Computed values

r2SCAN+U predicts that BaCu3Ti4O12 (Im-3) has a Ba 5p orbital occupancy per atom of 5.8, an occupied Ba 5p band center relative to the valence band maximum of -9.60 eV, a Cu 3d orbital occupancy per atom of 9.2, an occupied Cu 3d band center relative to the valence band maximum of -3.26 eV, a Ti 3d orbital occupancy per atom of 1.9 and an occupied Ti 3d band center relative to the valence band maximum of -3.32 eV.
DFT-r2SCAN gives Sc4AsP2Se (P2/m) a Sc 3d orbital occupancy per atom of 1.8, a scandium 3d band centre (filled states only, Fermi level at zero) of -3.24 eV, an As 4s orbital occupancy per atom of 1.6, an arsenic 4s band centre (filled states only, Fermi level at zero) of -11.20 eV, an As 4p orbital occupancy per atom of 4.1 and an arsenic 4p band centre (filled states only, Fermi level at zero) of -3.02 eV.
r2SCAN+rVV10 gives Ac2Ni2I (P-6m2) an Ac 6d orbital occupancy per atom of 2.3, an actinium 6d band centre (filled states only, Fermi level at zero) of -2.54 eV, an Ac 5f orbital occupancy per atom of 0.4, an actinium 5f band centre (filled states only, Fermi level at zero) of -2.54 eV, a Ni 3d orbital occupancy per atom of 8.8 and a nickel 3d band centre (filled states only, Fermi level at zero) of -1.87 eV.
DFT-r2SCAN gives Li7Pb2 (P-3m1) a Pb 6s orbital occupancy per atom of 1.6, a lead 6s band centre (filled states only, Fermi level at zero) of -8.37 eV, a Pb 6p orbital occupancy per atom of 4.1 and a lead 6p band centre (filled states only, Fermi level at zero) of -1.46 eV.
r2SCAN+rVV10 predicts that CH3NH3C4H5O6 (P1) has a C 2p orbital occupancy per atom of 2.4, an occupied C 2p band center relative to the valence band maximum of -5.54 eV, a H 1s orbital occupancy per atom of 0.5, an occupied H 1s band center relative to the valence band maximum of -5.83 eV, an O 2p orbital occupancy per atom of 4.7 and an occupied O 2p band center relative to the valence band maximum of -3.49 eV.
DFT-r2SCAN gives RuOsTe4 (P2/m) a Ru 4d orbital occupancy per atom of 7.5, an occupied Ru 4d band center relative to the valence band maximum of -2.26 eV, an Os 5d orbital occupancy per atom of 7.3, an occupied Os 5d band center relative to the valence band maximum of -2.40 eV, a Te 5s orbital occupancy per atom of 1.8 and an occupied Te 5s band center relative to the valence band maximum of -12.08 eV.
DFT-r2SCAN predicts that La3PtO7 (Cmcm) has an O 2p orbital occupancy per atom of 4.7 and an oxygen 2p band centre (filled states only, Fermi level at zero) of -2.27 eV.
DFT-r2SCAN predicts that Ce8CN3Cl4 (R-3m) has a Ce 5d orbital occupancy per atom of 1.9, a cerium 5d band centre (filled states only, Fermi level at zero) of -2.58 eV, a Ce 4f orbital occupancy per atom of 1.2, a cerium 4f band centre (filled states only, Fermi level at zero) of -0.53 eV, a C 2p orbital occupancy per atom of 3.0 and a carbon 2p band centre (filled states only, Fermi level at zero) of -2.19 eV.
DFT-r2SCAN gives Y16Ru5In14 (P2/m) an In 5p orbital occupancy per atom of 2.2 and an indium 5p band centre (filled states only, Fermi level at zero) of -2.12 eV.
r2SCAN+U predicts that CoInGaO4 (Imma) has a Ga 4s orbital occupancy per atom of 0.5, an occupied Ga 4s band center relative to the valence band maximum of -6.35 eV, a Ga 4p orbital occupancy per atom of 0.7, an occupied Ga 4p band center relative to the valence band maximum of -4.16 eV, an O 2p orbital occupancy per atom of 5.0 and an occupied O 2p band center relative to the valence band maximum of -3.13 eV.
r2SCAN+rVV10 gives CsRb3Cl4 (Pm-3m) a Cs 5p orbital occupancy per atom of 6.0, an occupied Cs 5p band center relative to the valence band maximum of -5.61 eV, a Rb 4p orbital occupancy per atom of 6.0, an occupied Rb 4p band center relative to the valence band maximum of -8.50 eV, a Cl 3p orbital occupancy per atom of 5.8 and an occupied Cl 3p band center relative to the valence band maximum of -0.49 eV.
DFT-r2SCAN predicts that HfPd4Al3 (R-3m) has a Hf 5d orbital occupancy per atom of 2.9, a hafnium 5d band centre (filled states only, Fermi level at zero) of -3.35 eV, a Pd 4d orbital occupancy per atom of 9.3, a palladium 4d band centre (filled states only, Fermi level at zero) of -4.11 eV, an Al 3p orbital occupancy per atom of 2.2 and an aluminum 3p band centre (filled states only, Fermi level at zero) of -3.94 eV.
DFT-r2SCAN gives SrMg5Cu2 (Immm) a Cu 3d orbital occupancy per atom of 9.9 and a copper 3d band centre (filled states only, Fermi level at zero) of -3.09 eV.
r2SCAN+U+rVV10 gives Cs3Ag2MnBr9 (P-3m1) a Cs 5p orbital occupancy per atom of 6.0, a cesium 5p band centre (filled states only, Fermi level at zero) of -7.03 eV, an Ag 4d orbital occupancy per atom of 9.7, a silver 4d band centre (filled states only, Fermi level at zero) of -3.53 eV, a Mn 3d orbital occupancy per atom of 5.2 and a manganese 3d band centre (filled states only, Fermi level at zero) of -3.86 eV.
DFT-r2SCAN gives YMnAl4 (Pmma) an Y 4d orbital occupancy per atom of 2.2, an yttrium 4d band centre (filled states only, Fermi level at zero) of -2.37 eV, a Mn 3d orbital occupancy per atom of 6.0, a manganese 3d band centre (filled states only, Fermi level at zero) of -2.10 eV, an Al 3p orbital occupancy per atom of 2.2 and an aluminum 3p band centre (filled states only, Fermi level at zero) of -3.45 eV.
DFT-r2SCAN gives BiZn2O2(PO4) (Pnma) a P 3p orbital occupancy per atom of 1.0, an occupied P 3p band center relative to the valence band maximum of -5.91 eV, an O 2p orbital occupancy per atom of 5.1 and an occupied O 2p band center relative to the valence band maximum of -3.43 eV.
DFT-r2SCAN predicts that Nb14S5 (Pnma) has a Nb 4d orbital occupancy per atom of 4.3, a niobium 4d band centre (filled states only, Fermi level at zero) of -2.40 eV, a S 3p orbital occupancy per atom of 4.3 and a sulfur 3p band centre (filled states only, Fermi level at zero) of -6.63 eV.
DFT-r2SCAN predicts that NaCa5O6 (C2/m) has an O 2p orbital occupancy per atom of 5.3 and an oxygen 2p band centre (filled states only, Fermi level at zero) of -0.91 eV.
DFT-r2SCAN predicts that Zr4In2CO (P-3m1) has a Zr 4d orbital occupancy per atom of 2.9, a zirconium 4d band centre (filled states only, Fermi level at zero) of -2.48 eV, an In 5s orbital occupancy per atom of 1.2, an indium 5s band centre (filled states only, Fermi level at zero) of -5.55 eV, an In 5p orbital occupancy per atom of 2.2 and an indium 5p band centre (filled states only, Fermi level at zero) of -2.62 eV.
DFT-r2SCAN gives PdZrF6 (R-3) a Pd 4d orbital occupancy per atom of 8.2, an occupied Pd 4d band center relative to the valence band maximum of -1.25 eV, a Zr 4d orbital occupancy per atom of 1.5, an occupied Zr 4d band center relative to the valence band maximum of -4.43 eV, a F 2p orbital occupancy per atom of 5.6 and an occupied F 2p band center relative to the valence band maximum of -3.47 eV.
DFT-r2SCAN predicts that Sr3Ag4Au4 (Immm) has an Ag 4d orbital occupancy per atom of 9.9, a silver 4d band centre (filled states only, Fermi level at zero) of -4.72 eV, an Au 5d orbital occupancy per atom of 9.8 and a gold 5d band centre (filled states only, Fermi level at zero) of -4.45 eV.
DFT-r2SCAN predicts that Tb(CH3ON)2(HCO2)3 (C2) has a C 2p orbital occupancy per atom of 2.0, an occupied C 2p band center relative to the valence band maximum of -5.58 eV, an O 2p orbital occupancy per atom of 4.7 and an occupied O 2p band center relative to the valence band maximum of -2.71 eV.
r2SCAN+rVV10 predicts that C5H11CoNO7S (P21) has a C 2p orbital occupancy per atom of 2.3, an occupied C 2p band center relative to the valence band maximum of -6.93 eV, an O 2p orbital occupancy per atom of 4.9, an occupied O 2p band center relative to the valence band maximum of -5.37 eV, a S 3p orbital occupancy per atom of 3.9 and an occupied S 3p band center relative to the valence band maximum of -3.58 eV.
DFT-r2SCAN predicts that Sn3(PO4)F3 (R3) has an O 2p orbital occupancy per atom of 5.0, an occupied O 2p band center relative to the valence band maximum of -3.51 eV, a F 2p orbital occupancy per atom of 5.6 and an occupied F 2p band center relative to the valence band maximum of -4.09 eV.